First-principles data

V_O near the interface of SiO2 and Si3N4, with SiO2 on top, interface 1, depth 1.5 Å into a-SiO2, 2 silicon neighbors / hybrid DFT (HSE06) (remark: one site in one model; includes a wider rearrangement of the stack; not converged with the cell's size; this method missed its lab check; includes rebonding) / mass-weighted displacement ΔQ between the charge states (+2/0): 19.7 amu^½ Å
gas-phase dissociative electron attachment e⁻ + TeMeCl → TeMe⁻ + Cl / r2SCAN-D4//ωB97X-D3(BJ) (remark: not checked against measurements) / thermochemical threshold energy at 0 K: 1.02 eV
SiCl4 adsorbed on α-cristobalite SiO2(101) with 4.9 F per nm², coverage 0.61 per nm², intact / RPBE-D3//r2SCAN+rVV10 (remark: not checked against measurements) / adsorption energy (negative if bound): -0.33 eV
perovskite BaTiO3, (001) film clamped to the lattice of SrRuO3, space group P4mm, pseudocubic axes a ≤ b / r2SCAN+rVV10 (remark: not checked against measurements) / lattice constant a: 3.910 Å / lattice constant b: 3.910 Å / lattice constant c: 4.158 Å / volume per formula unit: 63.56 Å³ / mean bond angle at the anions that join octahedra: 172.8 degrees
aqueous [IrCl5(H2O)]⁻, octahedral, doublet / B3LYP-D4/C-PCM with no outer waters / shortest bond length from Ir to Cl: 2.338 Å / longest bond length from Ir to Cl: 2.347 Å / bond length from Ir to water: 2.146 Å
N on O's site in amorphous InGaZnO4, at an O site originally bonded to Ga at 1.92 Å, Zn at 1.94 Å, Zn at 1.99 Å, Zn at 2.06 Å / DFT (r2SCAN) (remark: a learned potential made the glass; not checked against measurements, and a related check on crystals missed; a single hole may be bound too weakly; one site in one model) / transition level below conduction band (+1/0): 1.21 eV / transition level below conduction band (0/-1): 0.87 eV / transition level above valence band (+1/0): 0.17 eV / transition level above valence band (0/-1): 0.51 eV
gaseous Te(CF3), name: (trifluoromethyl)tellurium / ωB97X-D3(BJ) / Te-C distance: 2.159 Å
GaN capped with SiO2 on its polar surfaces, O atom (bonded to 2 Si at 1.63 to 1.65 Å with an angle of 140°; 3.2 Å from the defect's centre; 2.3 Å into the amorphous SiO2 from the interface at the Ga face (0001) of GaN) at an O vacancy (charge 0; 4.4 Å into the amorphous SiO2 from the interface at the Ga face (0001) of GaN) in a stack / HSE06 ΔSCF (remark: atoms' shifts narrowly missed their lab check; one small model of the interface) / core-level O 1s binding-energy shift (relative to the mean line inside the amorphous SiO2 without the defect): -0.42 eV
dipolar dissociation (DD) channel e⁻ + RhFCl → Cl⁻ + [RhF]⁺ + e⁻ (gas phase) / PBE0-D3(BJ)//ωB97X-D3(BJ) (remark: not checked against measurements) / thermochemical threshold energy at 0 K: 9.16 eV
Pd_5 on monolayer h-BN, lowest-energy geometry found, no chemical reaction with the support / r2SCAN+rVV10 (remark: this method missed its lab check; a much lower form may have been missed) / binding energy per atom against isolated adatoms (positive if bound): 1.13 eV / energy to detach one atom as an isolated adatom: 1.46 eV / binding energy per atom against free atoms (positive if bound): 2.42 eV / energy to split into adsorbed clusters of 3 and 2 atoms: 3.27 eV
Zn(C2H5)2 on bare Al(111), coverage 0.91 per nm², reacted: split into ZnC2H5 (on Al) and C2H5 (on Al), 1 Zn-C bond opened / rev-vdW-DF2 (remark: the same calculation in r2SCAN+rVV10 missed its lab check; other products may be lower) / reactive adsorption energy from the gas (negative if exothermic): -1.11 eV
wurtzite AlN with 25% Sc on the cation sublattice, (0001) film, in-plane biaxial strain -1%, a single quasi-random Al36Sc12N48 configuration, best (lowest) unconstrained path found for reversing P in 48 f.u. / r2SCAN+rVV10 / volume per cation site (at the transition state): 22.55 Å³ / c/a ratio (at the transition state): 1.608 / computed band gap (at the transition state): 3.81 eV